Simulation summary

HSE06+D3(BJ) run on Mg2SiO4 in Fd-3m, -3% biaxial strain in the (001) plane finished: calculated smallest direct gap = 7.146 eV; vs experimental value: unstrained Mg2SiO4 (forsterite, olivine, Pnma): band gap 8.8 eV (approximate)